First-principles data

Crystal, Case, Functional, Remark, Result
unsupported (010) nanosheet comprising 6 cationic layers of orthorhombic Pca21-Hf₀.₅Zr₀.₅O₂, "polar axis c, Hf and Zr in alternate planes, bare", r2SCAN+rVV10, not checked against measurements, average cation Bader charge in cation layer 1 from the surface (averaged over both surfaces) 2.58 e; average cation Bader charge in cation layer 2 from the surface (averaged over both surfaces) 2.66 e; average cation Bader charge in cation layer 3 from the surface (averaged over both surfaces) 2.67 e
a free-standing (110) film of 6 cation layers cut from tetragonal (P42/nmc) HfO2, "indexed on a 3.6 × 3.6 × 5.2 Å cell, with 1 × (O replaced by NH) on each face per 26 Å² cell", r2SCAN+rVV10, "not checked against measurements; the film left that phase as it relaxed, and what it became depends on the search", average cation Bader charge in cation layer 1 from the surface (averaged over both surfaces) 2.55 e; average cation Bader charge in cation layer 2 from the surface (averaged over both surfaces) 2.66 e; average cation Bader charge in cation layer 3 from the surface (averaged over both surfaces) 2.67 e
"free-standing ZrO₂ slab (parent phase: antipolar orthorhombic Pbca, orientation: (211), cation layers: 5)", "indexed on a 10.1 × 5.3 × 5.1 Å cell, at +1.5% biaxial strain, bare", r2SCAN+rVV10, not checked against measurements, average cation Bader charge in cation layer 1 from the surface (averaged over both surfaces) 2.65 e; average cation Bader charge in cation layer 2 from the surface (averaged over both surfaces) 2.68 e; average cation Bader charge in cation layer 3 from the surface (averaged over both surfaces) 2.68 e
"free-standing α-Al₂O₃(112̄0) thin film (corundum, R3̄c, 6 cation layers)", "indexed on a 4.8 × 4.8 × 13.0 Å cell, with 2 HCl taken up on each face per 36 Å² cell", r2SCAN+rVV10, not checked against measurements, average cation Bader charge in cation layer 1 from the surface (averaged over both surfaces) 2.51 e; average cation Bader charge in cation layer 2 from the surface (averaged over both surfaces) 2.52 e; average cation Bader charge in cation layer 3 from the surface (averaged over both surfaces) 2.52 e
freestanding anatase (I41/amd) TiO₂ (001) slab with 6 cation layers, "2×2 cell, with 1 H2O taken up on each face per 57 Å² cell", r2SCAN+rVV10, not checked against measurements, average cation Bader charge in cation layer 1 from the surface (averaged over both surfaces) 2.29 e; average cation Bader charge in cation layer 2 from the surface (averaged over both surfaces) 2.36 e; average cation Bader charge in cation layer 3 from the surface (averaged over both surfaces) 2.36 e
free-standing (100)-cut membrane of rutile-structured SnO₂ (P42/mnm) comprising 6 cationic layers, "2×1 cell, with 1 × (O replaced by 2 F) on each face per 30 Å² cell", r2SCAN+rVV10, not checked against measurements, average cation Bader charge in cation layer 1 from the surface (averaged over both surfaces) 2.57 e; average cation Bader charge in cation layer 2 from the surface (averaged over both surfaces) 2.60 e; average cation Bader charge in cation layer 3 from the surface (averaged over both surfaces) 2.60 e
"unsupported w-AlN(0001) film (P6_3mc, 6 cation layers)", "2×2 cell, with 2 × (OH⁻ added on the positive face and H⁺ added on the negative face) per 33 Å² cell", r2SCAN+rVV10, not checked against measurements, mean Bader charge of the cations in cation layer 1 from the face the polarization points toward 2.41 e; mean Bader charge of the cations in cation layer 2 from the face the polarization points toward 2.42 e; mean Bader charge of the cations in cation layer 3 from the face the polarization points toward 2.42 e; mean Bader charge of the cations in cation layer 4 from the face the polarization points toward 2.42 e; mean Bader charge of the cations in cation layer 5 from the face the polarization points toward 2.42 e; mean Bader charge of the cations in cation layer 6 from the face the polarization points toward 2.42 e
unsupported 5-cation-layer slab model of the (111) surface of cubic fluorite CeO₂ (Fm-3m), with 1 NH3 taken up on each face per 51 Å² cell, r2SCAN+rVV10, not checked against measurements, average cation Bader charge in cation layer 1 from the surface (averaged over both surfaces) 2.37 e; average cation Bader charge in cation layer 2 from the surface (averaged over both surfaces) 2.39 e; average cation Bader charge in cation layer 3 from the surface (averaged over both surfaces) 2.39 e